Calculated properties

[HSE06+D3(BJ)] Ni5AlSe2 [No. 139] (remark: doubtful: it includes the strain energy of another functional's geometry): energy of formation = -0.44 eV/atom
[LDA] BeCdSi2As4 [No. 82] (remark: doubtful: it includes the strain energy of another functional's geometry): energy of formation = -0.12 eV/atom
[GGA-PBEsol] TlPtAsO6 [P312]: energy of formation = -0.97 eV/atom
[r²SCAN] CuRuSi2 [P4/mmm]: energy of formation = -0.09 eV/atom
[GGA-PBEsol] Y2Hf3TiRh6 [I4mm]: energy of formation = -0.82 eV/atom
[LDA] Fe5In [No. 164]: energy of formation = 0.12 eV/atom
[GGA-PBEsol] BaPb2Te3 [P-3m1]: energy of formation = -0.80 eV/atom
[PET-OMat-S (machine-learned potential)] VMoB2 [No. 9]: energy of formation = -0.68 eV/atom
[MACE-MPA-0 (machine-learned potential)] NdBiSbO4I [No. 139]: energy of formation = -2.04 eV/atom
[SCAN+rVV10] MnCoNi4 [No. 47] (remark: doubtful: it includes the strain energy of another functional's geometry): energy of formation = -0.06 eV/atom
[GGA-PBEsol] Ba2HfO4 [No. 139]: energy of formation = -3.29 eV/atom
[r²SCAN] SrRhH6 [No. 166] (remark: doubtful: it includes the strain energy of another functional's geometry): energy of formation = -0.10 eV/atom
[r²SCAN+D3(BJ)] TiScBr6 [R-3]: energy of formation = -1.81 eV/atom
[HSE] NbTa3B4 [No. 25] (remark: doubtful: it includes the strain energy of another functional's geometry): energy of formation = -0.95 eV/atom
[SCAN+rVV10] TaNbTe4 [No. 160]: energy of formation = -0.37 eV/atom
[HSE] Cu5In2 [No. 66] (remark: doubtful: it includes the strain energy of another functional's geometry): energy of formation = -0.04 eV/atom